DFT results

With r2SCAN on HSE06 geometries, we obtain for Fe on Ga's site next to interstitial F in wurtzite GaN (space group P63mc) (charge -1, spin 5/2, about Cs symmetry, nucleus: N with 3 Ga at 1.90 to 1.99 Å and 1 Fe at 2.04 Å, 2.04 Å from the atom with the most spin, mean of 2 alike) (remark: in a test radical the isotropic part was over 25% off the all-electron value) an isotropic hyperfine parameter A_iso of ¹⁴N of 7.12 MHz and a ¹⁴N dipolar HFCC A_dip (A∥ = A_iso + 2A_dip) of 1.44 MHz. Calculations on Ni incorporated on the B sublattice in c-BN (charge +1, spin 1, about Cs symmetry, nucleus: N with 3 B at 1.53 to 1.55 Å and 1 Ni at 1.77 Å, 1.77 Å from the atom with the most spin) with PBEsol on HSE06 geometries yield an isotropic hyperfine parameter A_iso of ¹⁴N of 5.55 MHz, a ¹⁴N dipolar HFCC A_dip (A∥ = A_iso + 2A_dip) of 6.92 MHz, a ¹⁴N nuclear quadrupole coupling constant of 0.31 MHz and a local spin population from Voronoi analysis of 0.257 electrons.